Simulation summary

Ni3CuGe2 (P6/mmm) was studied in DFT (PBEsol), where its volume equals 13.4 Å³/atom.
wurtzite BeTe (P63mc) was studied in r2SCAN+rVV10, where its density equals 5.06 g/cm³, its energy above competing phases equals 7 meV/atom and its cohesive energy equals 3.65 eV/atom. In the lab, BeTe (F-43m) shows a cohesive energy of 661 kJ/mol (heats of formation). In the lab, BeTe (zincblende, F-43m) shows a density of 5.09 g/cm³ (calculated density).